Calculated properties

DFT (r2SCAN) run on V₂Rh₃ in Immm, at 12 GPa finished: electronic density of states near the Fermi level (within about 0.2 eV) = 0.928 states/eV per atom
hybrid DFT (HSE06) run on Pt₃P₂ in P4̄m2 finished: electronic density of states near the Fermi level (within about 0.2 eV) = 0.448 states/eV per atom
BLYP run on CoCu₂In₂ in P3m1, at 4 GPa finished: electronic density of states near the Fermi level (within about 0.2 eV) = 0.769 states/eV per atom
r2SCAN+SOC run on Zr₂TaNbGe₂ in Immm, +3% biaxial strain in the (001) plane finished: electronic density of states near the Fermi level (within about 0.2 eV) = 0.487 states/eV per atom, energy difference ΔE with respect to the unstrained lattice = 30.99 meV per atom, average of the two in-plane principal stresses (tension taken as positive) = 8.313 GPa
AM05 run on Cu₂SnTe₃ in Imm2, +3% biaxial strain in the (010) plane finished: electronic density of states near the Fermi level (within about 0.2 eV) = 0.179 states/eV per atom
revTPSS run on MgCdSSe in P4/mmm finished: electronic density of states near the Fermi level (within about 0.2 eV) = 0.069 states/eV per atom
AM05+SOC run on HfZr₂TiN₄ in Cmmm finished: electronic density of states near the Fermi level (within about 0.2 eV) = 0.394 states/eV per atom
vdW-DF run on Zr₃RuCd₂ in P4/mmm finished: electronic density of states near the Fermi level (within about 0.2 eV) = 0.984 states/eV per atom
DFT (r2SCAN) run on titanium arsenide (TiAs) in P6₃/mmc, at 2.5 GPa finished: electronic density of states near the Fermi level (within about 0.2 eV) = 0.441 states/eV per atom
v2-sregTM run on niobium disilicide (NbSi₂) in Cmcm, +1.2% biaxial strain in the (001) plane finished: electronic density of states near the Fermi level (within about 0.2 eV) = 0.419 states/eV per atom
HISS+SOC run on La₂PTe in P4/mmm, on the lattice of La2AsTe finished: electronic density of states near the Fermi level (within about 0.2 eV) = 0.290 states/eV per atom, average Fermi velocity = 8.630 10⁵ m/s
DFT (LDA) run on RuB in P-6m2 finished: electronic density of states near the Fermi level (within about 0.2 eV) = 0.267 states/eV per atom, average Fermi velocity = 6.784 10⁵ m/s
r2SCAN+D4 run on GaAlO₂ in R3̄m, +1.2% uniaxial strain along [1-100] finished: electronic density of states near the Fermi level (within about 0.2 eV) = 0.011 states/eV per atom
rVV10 run on A15-type V₃Ge, -1% uniaxial strain along [001] finished: electronic density of states near the Fermi level (within about 0.2 eV) = 1.556 states/eV per atom, energy difference ΔE with respect to the unstrained lattice = 0.643 meV per atom, stress along the uniaxial loading direction (positive for tension) = -1.656 GPa
DFT (r2SCAN) run on LaYRu4 in F-43m finished: electronic density of states near the Fermi level (within about 0.2 eV) = 1.149 states/eV per atom, orientationally averaged unscreened plasma frequency = 3.714 eV, product of resistivity and electron mean free path, averaged over directions = 13.12 10⁻¹⁶ Ω m²
BEEF-vdW run on vanadium disulfide (VS₂) in P6₃mc (remark: doubtful: it relaxed to a cell whose proportions differ from the given one's by over 8%) finished: electronic density of states near the Fermi level (within about 0.2 eV) = 0.515 states/eV per atom, near-EF spin polarization = -0.71 %, largest atomic spin magnetic moment = 0.604 μB